- Rh3Pt5 [I4/mmm], platinum-site nickel (next to 6 Pt and 6 Rh), 1 in 20: r²SCAN density of states within about 0.4 eV of the Fermi energy 1.380 states/eV per atom, spin polarization near the Fermi level -2.77 %, maximum spin magnetic moment on a single atom 1.175 Bohr magnetons
- TaAu5 [Amm2]: GGA-PBEsol density of states within about 0.4 eV of the Fermi energy 0.495 states/eV per atom
- TlAlMo2O8 [P-3m1], neutral argon in an interstitial position, 36-atom cell, from the pure elements: HSE (remark: doubtful: it includes the strain energy of another functional's geometry) E_form 1.24 eV
- TiVAl2 [I4/mmm], neutral titanium on the vanadium site, 36-atom cell, from the pure elements: r2SCAN+rVV10 E_form -0.26 eV
- Ag2CuAsSe4 [C2]: HSE theoretical band gap 0.46 eV
- MgYAu2 [P63/mmc], magnesium-site lead, 1 in 8: r²SCAN substitution energy E_sub 0.64 eV
- RuSn5Pb3 [P-62m]: r2SCAN+SOC V/N 26.5 Å^3/atom
- Nb2W, thin film exposing the (001) face, about 10 Å thick, with Ta for the outermost Nb: optPBE-vdW density of states within about 0.2 eV of the Fermi energy 1.106 states/eV per atom
- (010) CsAuClF2 surface [C2/m], 9.8 Å film: SCAN+rVV10 ionization energy 6.47 eV
- Co2PtNi [I4/mmm], (100) surface, 3.6 Å film: LDA+SOC (remark: doubtful) density of states within about 0.2 eV of the Fermi energy 1.730 states/eV per atom
- (100) InAl2P2As surface [I-4m2], 6.0 Å film: r²SCAN surface energy γ 0.92 J m-2
- SnGe [P63/mmc], (10-10) surface, 11.2 Å film, hydrogen-capped: HSE (remark: doubtful: it includes the strain energy of another functional's geometry) surface energy referenced to the bulk and molecular H2 0.336 J m-2
- LaMn4Al8 [C2/m], aluminum-site zinc (10-fold site), 1 in 16: GGA-PBEsol (remark: not the ground state) substitution energy E_sub 0.54 eV
- Sc2MnGe2 [P4/mbm], manganese-site copper, 1 in 6: r²SCAN (remark: not the ground state) unit-cell parameter a 6.700 Å, lattice constant c 4.039 Å, avg. dopant–NN distance (4 neighbors) 2.625 Å, relative change in volume per atom -0.672 %
- In2Ga2PAs3 [Pm], neutral vacant indium site (site 3 of 4), 32-atom cell, from the pure elements: GGA-PBEsol (remark: doubtful) E_form 3.07 eV
- MgAgSb [I-4c2], antimony-site bismuth, 1 in 8: HSE density of states within about 0.4 eV of the Fermi energy 0.067 states/eV per atom
- (101) delta′-Ti2N surface, 11.2 Å film: HSE theoretical band gap 0.00 eV
- Rb2K2AuBr2Cl [P2/m]: r²SCAN average distance from Rb to its 6 nearest neighbors 3.359 Å, average distance from K to its 6 nearest neighbors 3.358 Å
- MnPt3O8, ultrathin sheet: HSE CBM depth below vacuum 5.45 eV
- (100) Pt2Ni5Ga2 surface [C2/m], 10.5 Å film: HSE density of states within about 0.2 eV of the Fermi energy 0.603 states/eV per atom
- Cd3Sn3WO12 [R3], neutral vacant oxygen site (site 1 of 4), 38-atom cell, from the pure elements: r2SCAN+D3(BJ) E_form 3.05 eV
- (101) Sc2ZrCo3 surface [P4/mmm], 11.8 Å film: GGA-PBEsol vacuum work function 3.55 eV
- FeCoNi3 [Cm]: GGA-PBEsol formation energy referenced to the C2/m phases of Fe2Ni3 and Co2Ni3 -10.07 meV per atom, isotropic Poisson ratio (VRH) 0.293, v_L (polycrystal) 6.367 km s⁻¹, transverse sound velocity v_t of the polycrystalline aggregate 3.447 km s⁻¹, elastic-constant Debye temperature T_D 522.1 K
- Y3AgGa12 [P4/mmm]: r²SCAN unit-cell parameter a 4.194 Å, lattice constant c 17.11 Å